Q: What does r2SCAN meta-GGA give for CuZn4(TeO3)4Cl2 in P-1?
A: The Cu–O nearest-neighbor distance is 1.89 angstrom, the Te–O nearest-neighbor distance is 1.89 angstrom, the Zn–O nearest-neighbor distance is 1.92 angstrom and the Zn–Cl nearest-neighbor distance is 2.41 angstrom.

Task: estimate the r2SCAN+U result for Fe10OF19 in P1, No. 1.
Answer: mean Bader atomic volume of iron 9.6 Å^3, mean Bader atomic volume of oxygen 14.2 Å^3 and mean Bader atomic volume of fluorine 13.3 Å^3

Q: What does r2SCAN+rVV10 give for Ba6S5 in C2/m, No. 12?
A: The resistivity × MFP, worst axis is 62.4 ×10⁻¹⁶ Ω m² and the transport spin polarization P_t is -1 %.

Task: estimate the r2SCAN meta-GGA result for the 119Sn nuclear gamma resonance (NGR) spectrum of SnHfBa2O6 in Fm-3m, No. 225.
Answer: Sn isomer shift δ (vs. CaSnO3 or SnO2) 0.04 mm/s and QS(Sn) 0.00 mm/s

Task: estimate the r2SCAN+U result for Ti7MnSr5Ba3O24 in Cm, No. 8.
Answer: shear modulus 91.7 GPa, E 227 GPa, lateral contraction ratio ν 0.24, density ρ 5.54 g/cm^3, K 144 GPa and universal anisotropy index (5G_V/G_R + K_V/K_R − 6) 0.49

Q: What does r2SCAN meta-GGA give for W3ZrCs2O12 in C2, No. 5?
A: The electron effective mass along the b axis is 2.2 mₑ, the m_e*[100] is 2.7 mₑ and the m_e* (⊥ ab) is 48 mₑ.

Task: estimate the r2SCAN meta-GGA result for PtPdRh in P3m1, No. 156.
Answer: ε_2 at 0.5 eV excluding the intraband (Drude) term 152, ε_2 at 0.75 eV excluding the intraband (Drude) term 93, ε_2 at 1 eV excluding the intraband (Drude) term 64, ε_2 at 1.25 eV excluding the intraband (Drude) term 43, ε_2 at 1.5 eV excluding the intraband (Drude) term 31 and ε_2 at 2 eV excluding the intraband (Drude) term 22

Task: estimate the r2SCAN+rVV10 result for C13H10BrNO in P-1, No. 2.
Answer: per-atom electron population of the occupied N(2p) states 3.8, nitrogen 2p band centre (filled states only, valence band top at zero) -5.95 eV, per-atom electron population of the occupied Br(4p) states 5.0 and bromine 4p band centre (filled states only, valence band top at zero) -2.45 eV

Task: estimate the r2SCAN+U result for Mo5FeMg4Sr10O30 in P-1, No. 2.
Answer: distance to the convex hull 2 meV/atom and density ρ 5.35 g/cm^3

Q: What does r2SCAN meta-GGA give for Y6La2Ca in P-1, No. 2?
A: The free-carrier plasma frequency is 1.08 eV, the Fermi-surface rms average of v_F is 1.27 ×10⁵ m/s, the resistivity–mean free path product (ρλ) is 59.2 ×10⁻¹⁶ Ω m², the lowest plasma frequency ω_p is 0.96 eV, the highest plasma frequency ω_p in any direction is 1.20 eV and the best-axis ρλ is 48.4 ×10⁻¹⁶ Ω m².

Q: What does r2SCAN meta-GGA give for GaNi6Ta in P-6m2, No. 187?
A: The absolute value of eQV_zz/h at the gallium nucleus is 3.54 MHz and the position of the highest-frequency peak in the gallium NQR spectrum is 1.77 MHz.

Q: What does r2SCAN+rVV10 give for C14H15ClN2OPd in P-1?
A: The average Bader charge of N is -0.97 e, the average Bader charge of H is 0.10 e, the average Bader charge of Pd is 0.63 e, the average Bader charge of C is 0.09 e, the average Bader charge of O is -0.76 e and the average Bader charge of Cl is -0.68 e.

Q: What does r2SCAN meta-GGA give for Sn2Zn2As3N in C2, No. 5?
A: The average Bader charge of Zn is 0.74 e, the average Bader charge of Sn is 1.08 e, the average Bader charge of As is -0.72 e and the average Bader charge of N is -1.47 e.

Task: estimate the r2SCAN meta-GGA result for TiSn3O8 in Immm.
Answer: per-atom electron population of the occupied O(2p) states 5.0 and oxygen 2p band centre (filled states only, valence band top at zero) -2.53 eV

Q: What does r2SCAN+rVV10 give for PdCs2I2Br4 in I4/mmm, No. 139?
A: The mean Bader atomic volume of cesium is 38.0 Å^3, the mean Bader atomic volume of palladium is 16.5 Å^3, the mean Bader atomic volume of iodine is 41.2 Å^3 and the mean Bader atomic volume of bromine is 35.0 Å^3.

Task: estimate the r2SCAN meta-GGA result for Cu6ScO8 in Fm-3m.
Answer: small-sphere absorption in water over the 400–700 nm range 15 μm²/μm³ and small-sphere absorption in water over the 700–1350 nm range 11 μm²/μm³